Task: estimate the r2SCAN result for a substitutional gold impurity (AuGe) in Ge-I (at the measured lattice, charge +1, atom: Ge with 1 Au at 2.41 Å and 3 Ge at 2.44 Å, 2.4 Å from the defect) (remark: the ground state's spin is unsure).
Answer: Bader charge of Ge (ground state) 0.08 e and change in the Bader charge of Ge (from the perfect crystal) 0.08 e